Calculated properties

We ran DFT-r2SCAN on SmTiGe (P4/nmm) and found that its modulus of the germanium nuclear quadrupole coupling e²Qq/h is 9.73 MHz and its position of the highest-frequency peak in the germanium NQR spectrum is 1.62 MHz.
When hexagonal Ga₂PdMg₆ (P6̄2m, No. 189) is calculated with DFT-r2SCAN, the modulus of the gallium nuclear quadrupole coupling e²Qq/h is 32.7 MHz and the position of the highest-frequency peak in the gallium NQR spectrum is 16.3 MHz.
When trigonal TiGdSbO₆ (P312, No. 149) is calculated with DFT-r2SCAN, the mean Bader atomic volume of gadolinium is 15.1 Å^3, the mean Bader atomic volume of titanium is 6.8 Å^3, the mean Bader atomic volume of antimony is 8.8 Å^3 and the mean Bader atomic volume of oxygen is 14.1 Å^3.
We ran DFT-r2SCAN on rhombohedral Sr₆YGaB₆O₁₈ (R3̄, No. 148) and found that its EFG V_zz (Sr) is -5.39 ×10²¹ V/m², its EFG asymmetry parameter η at the Sr site is 0.68, its modulus of the strontium nuclear quadrupole coupling e²Qq/h is 39.7 MHz, its position of the highest-frequency peak in the strontium NQR spectrum is 6.37 MHz, its EFG V_zz (Y) is -4.04 ×10²¹ V/m² and its EFG asymmetry parameter η at the Y site is 0.00.